DFT results

r2SCAN and PBEsol+U run on tetragonal FeON in I4/mmm, #139 finished: centre of the most intense infrared absorption band = 288 cm⁻¹, maximum IR mode intensity = 1813 km/mol, total integrated IR intensity = 3494 km/mol, highest LO frequency of the IR-active modes = 563 cm⁻¹
r2SCAN run on tetragonal Ag₅(BF₄)F₄ in I-4, #82 finished: centre of the most intense infrared absorption band = 1046 cm⁻¹, maximum IR mode intensity = 1385 km/mol, total integrated IR intensity = 3712 km/mol, highest LO frequency of the IR-active modes = 1073 cm⁻¹
r2SCAN+U and HSE06 run on monoclinic CaV(PO₄)₂ in C2/m, #12 finished: centre of the most intense infrared absorption band = 909 cm⁻¹, maximum IR mode intensity = 3498 km/mol, total integrated IR intensity = 14220 km/mol, highest LO frequency of the IR-active modes = 1221 cm⁻¹
r2SCAN+rVV10 and r2SCAN run on defect chalcopyrite CdAl₂Te₄ finished: centre of the most intense infrared absorption band = 289 cm⁻¹, maximum IR mode intensity = 494 km/mol, total integrated IR intensity = 1723 km/mol, highest LO frequency of the IR-active modes = 338 cm⁻¹
r2SCAN run on monoclinic Pr(HF)(BF₄)₂F in P2₁/m, #11 finished: centre of the most intense infrared absorption band = 3288 cm⁻¹, maximum IR mode intensity = 2331 km/mol, total integrated IR intensity = 8620 km/mol, highest LO frequency of the IR-active modes = 3342 cm⁻¹
r2SCAN+U run on cubic magnesium cobaltite (MgCo₂O₄) in Fd-3m, #227 finished: centre of the most intense infrared absorption band = 553 cm⁻¹, maximum IR mode intensity = 2087 km/mol, total integrated IR intensity = 3522 km/mol, highest LO frequency of the IR-active modes = 748 cm⁻¹
r2SCAN+U and HSE06 run on triclinic Er₂Co(SO₄)₂(TeO₃)₂ in P-1, #2 finished: centre of the most intense infrared absorption band = 1160 cm⁻¹, maximum IR mode intensity = 2262 km/mol, total integrated IR intensity = 14057 km/mol, highest LO frequency of the IR-active modes = 1227 cm⁻¹
r2SCAN run on monoclinic K₃VO₃S in P2₁/m, #11 finished: centre of the most intense infrared absorption band = 843 cm⁻¹, maximum IR mode intensity = 800 km/mol, total integrated IR intensity = 2950 km/mol, highest LO frequency of the IR-active modes = 926 cm⁻¹
r2SCAN+rVV10 and r2SCAN run on monoclinic BiGaTe in Pm, #6 finished: centre of the most intense infrared absorption band = 176 cm⁻¹, maximum IR mode intensity = 92.9 km/mol, total integrated IR intensity = 290 km/mol, highest LO frequency of the IR-active modes = 234 cm⁻¹
r2SCAN and HSE06 run on monoclinic AgCrTeO₆ in Cc, #9 finished: centre of the most intense infrared absorption band = 448 cm⁻¹, maximum IR mode intensity = 1350 km/mol, total integrated IR intensity = 8016 km/mol, highest LO frequency of the IR-active modes = 725 cm⁻¹
r2SCAN+U and HSE06 run on Mg14ZnCrO16 in Pmmm finished: centre of the most intense infrared absorption band = 411 cm⁻¹, maximum IR mode intensity = 4452 km/mol, total integrated IR intensity = 19313 km/mol, highest LO frequency of the IR-active modes = 718 cm⁻¹
r2SCAN run on SrAl2Si2O8 in C2/c finished: centre of the most intense infrared absorption band = 935 cm⁻¹, maximum IR mode intensity = 1553 km/mol, total integrated IR intensity = 8492 km/mol, highest LO frequency of the IR-active modes = 1139 cm⁻¹
r2SCAN and HSE06 run on monoclinic manganese iodate (Mn(IO₃)₂) in P2₁, #4 finished: centre of the most intense infrared absorption band = 719 cm⁻¹, maximum IR mode intensity = 1318 km/mol, total integrated IR intensity = 4879 km/mol, highest LO frequency of the IR-active modes = 811 cm⁻¹
r2SCAN run on β-YPS finished: centre of the most intense infrared absorption band = 909 cm⁻¹, maximum IR mode intensity = 2088 km/mol, total integrated IR intensity = 9431 km/mol, highest LO frequency of the IR-active modes = 1146 cm⁻¹
r2SCAN+rVV10 and HSE06 run on orthorhombic osmium(IV) chloride (OsCl₄) in Cmmm, #65 finished: centre of the most intense infrared absorption band = 359 cm⁻¹, maximum IR mode intensity = 280 km/mol, total integrated IR intensity = 587 km/mol, highest LO frequency of the IR-active modes = 394 cm⁻¹
r2SCAN run on tetragonal MgCd₄O₅ in I-4, #82 finished: centre of the most intense infrared absorption band = 368 cm⁻¹, maximum IR mode intensity = 2193 km/mol, total integrated IR intensity = 5346 km/mol, highest LO frequency of the IR-active modes = 554 cm⁻¹
r2SCAN run on α-cristobalite SiO2 in P41212 finished: centre of the most intense infrared absorption band = 1084 cm⁻¹, maximum IR mode intensity = 1204 km/mol, total integrated IR intensity = 2443 km/mol, highest LO frequency of the IR-active modes = 1246 cm⁻¹
r2SCAN+U and HSE06 run on orthorhombic MnAlF₅ in Cmcm, #63 finished: centre of the most intense infrared absorption band = 619 cm⁻¹, maximum IR mode intensity = 458 km/mol, total integrated IR intensity = 2268 km/mol, highest LO frequency of the IR-active modes = 759 cm⁻¹
r2SCAN+U and HSE06 run on trigonal NiTiTeO₆ in P-31c, #163 finished: centre of the most intense infrared absorption band = 328 cm⁻¹, maximum IR mode intensity = 2886 km/mol, total integrated IR intensity = 8606 km/mol, highest LO frequency of the IR-active modes = 757 cm⁻¹
r2SCAN+rVV10 and r2SCAN run on tetragonal Ba₃SiS₅ in I4/mcm, #140 finished: centre of the most intense infrared absorption band = 527 cm⁻¹, maximum IR mode intensity = 1043 km/mol, total integrated IR intensity = 3751 km/mol, highest LO frequency of the IR-active modes = 576 cm⁻¹
r2SCAN+U and HSE06 run on MgVO2 in Fd-3m finished: centre of the most intense infrared absorption band = 441 cm⁻¹, maximum IR mode intensity = 1079 km/mol, total integrated IR intensity = 2237 km/mol, highest LO frequency of the IR-active modes = 657 cm⁻¹
r2SCAN+U and HSE06 run on orthorhombic Rb₂NaCoF₆ in Immm, #71 finished: centre of the most intense infrared absorption band = 467 cm⁻¹, maximum IR mode intensity = 365 km/mol, total integrated IR intensity = 1934 km/mol, highest LO frequency of the IR-active modes = 549 cm⁻¹
r2SCAN+rVV10 and r2SCAN run on orthorhombic MgCdTe₂ in Amm2, #38 finished: centre of the most intense infrared absorption band = 229 cm⁻¹, maximum IR mode intensity = 122 km/mol, total integrated IR intensity = 615 km/mol, highest LO frequency of the IR-active modes = 278 cm⁻¹
r2SCAN run on 9R-barium metasilicate finished: centre of the most intense infrared absorption band = 396 cm⁻¹, maximum IR mode intensity = 1503 km/mol, total integrated IR intensity = 4563 km/mol, highest LO frequency of the IR-active modes = 813 cm⁻¹
r2SCAN and HSE06 run on monoclinic Ba₃Cu₂Al₂F₁₆ in P2₁, #4 finished: centre of the most intense infrared absorption band = 606 cm⁻¹, maximum IR mode intensity = 490 km/mol, total integrated IR intensity = 5877 km/mol, highest LO frequency of the IR-active modes = 725 cm⁻¹
r2SCAN run on monoclinic Bi₁₄O₂₀(SO₄) in Cm, #8 finished: centre of the most intense infrared absorption band = 188 cm⁻¹, maximum IR mode intensity = 3132 km/mol, total integrated IR intensity = 35984 km/mol, highest LO frequency of the IR-active modes = 1116 cm⁻¹
r2SCAN run on PbB4O7 in Pmn21 finished: centre of the most intense infrared absorption band = 719 cm⁻¹, maximum IR mode intensity = 1734 km/mol, total integrated IR intensity = 13191 km/mol, highest LO frequency of the IR-active modes = 1333 cm⁻¹
r2SCAN run on monoclinic Cu₂ZrSe₂S in C2/m, #12 finished: centre of the most intense infrared absorption band = 277 cm⁻¹, maximum IR mode intensity = 567 km/mol, total integrated IR intensity = 1355 km/mol, highest LO frequency of the IR-active modes = 339 cm⁻¹
r2SCAN run on BaBiO2(NO3) in Cm finished: centre of the most intense infrared absorption band = 1419 cm⁻¹, maximum IR mode intensity = 1357 km/mol, total integrated IR intensity = 5132 km/mol, highest LO frequency of the IR-active modes = 1478 cm⁻¹
r2SCAN+U and HSE06 run on MnSn(PO4)2 in P21/m finished: centre of the most intense infrared absorption band = 882 cm⁻¹, maximum IR mode intensity = 1737 km/mol, total integrated IR intensity = 8413 km/mol, highest LO frequency of the IR-active modes = 1285 cm⁻¹
r2SCAN run on monoclinic K₂Cu₂GeS₄ in P2/c, #13 finished: centre of the most intense infrared absorption band = 366 cm⁻¹, maximum IR mode intensity = 447 km/mol, total integrated IR intensity = 1817 km/mol, highest LO frequency of the IR-active modes = 397 cm⁻¹
r2SCAN run on Sr2ZnUO6 in P21/c finished: centre of the most intense infrared absorption band = 537 cm⁻¹, maximum IR mode intensity = 1332 km/mol, total integrated IR intensity = 7663 km/mol, highest LO frequency of the IR-active modes = 674 cm⁻¹